Computed values

Formula & Theory & Remark & Hirshfeld (stockholder) charge of yttrium in the product [e] & Hirshfeld (stockholder) charge of silicon in the product [e] \\
\hline
YCl$_3$ + SiCl$_2$ → Y(SiCl$_3$)Cl$_2$ (insertion, gas phase) & ωB97X-D3(BJ) & a species has a lower isomer; the bond is only partly broken in the product & 0.68 & 0.18 \\